First-principles data

compound; symmetry; method; wavenumber of the most intense infrared band [cm-1]; band strength A of the most intense IR absorption [km/mol]; summed IR intensity ΣI_IR [km/mol]; frequency of the highest polar LO mode [cm-1]
KNaSmTaO5; #129; DFT-r2SCAN; 338; 1978; 5388; 846